Calculated properties

When Ba2ZnSe3 (space group Pnma) is calculated with DFT-HSE06, the theoretical least direct gap is 2.66 eV.
When InNbO4 (space group P2/c) is calculated with DFT-HSE06, the theoretical least direct gap is 4.94 eV and the theoretical band gap with spin-orbit coupling is 4.81 eV.
We ran DFT-HSE06 on TlScS₂ (space group R3̄m) and found that its theoretical least direct gap is 2.61 eV and its density is 5.58 g/cm³.
We ran DFT-HSE06 on BaLa₂O₄ (space group Pnma) and found that its theoretical least direct gap is 4.63 eV and its theoretical band gap with spin-orbit coupling is 4.52 eV.
We ran DFT-HSE06 on Mg₂Ge₂As₃P (space group C2) and found that its theoretical least direct gap is 1.77 eV and its theoretical band gap with spin-orbit coupling is 1.73 eV.
We ran DFT-HSE06 on MgCd₄O₅ (space group I4/m) and found that its theoretical least direct gap is 2.59 eV.
We ran DFT-HSE06 on K2NiP2 (space group Cmcm) and found that its theoretical least direct gap is 1.87 eV.
When Li2SbF5 (space group Cm) is calculated with DFT-HSE06, the theoretical least direct gap is 6.80 eV.
When Ca4RuO6 (space group R-3c) is calculated with DFT-HSE06, the theoretical least direct gap is 1.94 eV.
When ZrSnO₄ (space group Cmmm) is calculated with DFT-HSE06, the theoretical least direct gap is 3.93 eV and the theoretical band gap with spin-orbit coupling is 3.93 eV.
We ran DFT-HSE06 on RbBaPS₄ (space group Pnma) and found that its theoretical least direct gap is 3.40 eV and its theoretical band gap with spin-orbit coupling is 3.38 eV.
When Mg₂ZnSe₂S (space group Cmc2₁) is calculated with DFT-HSE06, the theoretical least direct gap is 3.58 eV.